Compound, Space group, Case, Theory, Result
diamond cubic elemental silicon, Fd3̄m, "Feᵢ–B_Si, +1 charge state, spin-2, near-Cs symmetry", hybrid DFT (HSE06), net spin on all the B atoms 0.07 electrons; net spin on all the Fe atoms 3.14 electrons; net spin on all the Si atoms 0.79 electrons
4H-carborundum, P6₃mc, "Bᵢ center, 4H, q = +2, S = 1/2, approx. C_3v", DD-PBE0 on HSE06 geometries, net spin on all the B atoms 0.41 electrons; net spin on all the C atoms 0.32 electrons; net spin on all the Si atoms 0.26 electrons